adsorbate-free TiN(100) versus a-Si3N4 with coverages of 4.3 NH2 nm⁻² and 4.3 NH nm⁻², initial uptake of tricarbonyl(trimethylenemethane)ruthenium with no inhibitor, precursor at 10 Pa / transition-state theory on rev-vdW-DF2//r²SCAN+rVV10 (no better than guessing on published processes) (remark: this method missed its lab check on sticking probabilities; first steps on ideal surfaces, not a film's selectivity; one patch of a glass that a learned potential made; the limits are for a further step that takes 1 s or no time; the slab has a lower form; this approach missed its lab check on selectivity) / lower limit of log10 of the uptake rate on TiN(100) over that on Si3N4 (150 °C) 3.8 / lower limit of log10 of the uptake rate on TiN(100) over that on Si3N4 (250 °C) 0.6 / lower limit of log10 of the uptake rate on TiN(100) over that on Si3N4 (350 °C) -1.6 / upper limit of log10 of the uptake rate on TiN(100) over that on Si3N4 (150 °C) 13.7 / upper limit of log10 of the uptake rate on TiN(100) over that on Si3N4 (250 °C) 12.0 / upper limit of log10 of the uptake rate on TiN(100) over that on Si3N4 (350 °C) 9.7